Simulation summary

Ti2ZrRuN4 (space group P-6m2), at 6 GPa; optB88-vdW; computed band gap 0.00 eV
Cs2PbGe2Te4 (space group #12); BEEF-vdW; computed smallest direct gap 0.819 eV
NaTaF6 (space group #225), +3% biaxial strain in the (111) plane, other dimensions held; HSE06; mean distance to the nearest neighbour 1.969 Å; shortest distance from Ta to its first shell of neighbours 1.910 Å; longest distance from Ta to its first shell of neighbours 1.910 Å
Al6As3Sb2Bi (space group #12); r2SCAN; mean distance from the Al site to its 6 nearest neighbours 2.775 Å
ordered Cd0.5Zn0.5Te (space group #115), +3% uniaxial strain along [110]; r2SCAN; onset of strong absorption (10 per μm) 2.557 eV; reflectance at 589 nm 27.52 %; refractive index at 589 nm 3.189; extinction coefficient at 589 nm 0.225; refractive index at 193 nm 1.573; extinction coefficient at 193 nm 2.386
TiPdGe (space group P-62m); HSE12s; computed band gap 0.00 eV
Sc3InGa2N6 (space group #38); PBEsol; volume 10.9 Å³ per atom
RbLaSe2 (space group R-3m); LMBJ; hole mass (harmonic mean over directions) 0.929 m_e